r2SCAN run on gadolinium nickel hydride (GdNiH3) (space group Cmcm) finished: maximum atomic magnetic moment μ_max = 6.90 μB, magnetization = 1.92 T, absolute spin polarisation at the Fermi level = 1 %, magnetic energy difference ΔE = E_other − E_FM (lowest-energy other order) = 15 meV per magnetic atom